Compound  Symmetry  expt.  Method  Remark  Highest phonon wavenumber at q = 0 (without LO–TO splitting) [1/cm]
BiB3O6  C2  -  DFT-HSE06  without LO-TO splitting  1443
zirconia  P$\bar{4}$3m, no. 215  ZrO2 (monoclinic, P21/c): highest zone-centre phonon 757 cm⁻¹ (highest Raman-active mode, Raman spectroscopy)  DFT-r2SCAN  without LO-TO splitting  722